compound; space group; functional; ordinary-ray index of refraction at a wavelength of 589 nm; n_c(589 nm)
Ca₂BiIrO₆; R-3; r2SCAN shifted to the HSE06 gap; 2.13; 2.10
Pa2O4Se; R-3m; r2SCAN shifted to the HSE06 gap; 3.60; 3.76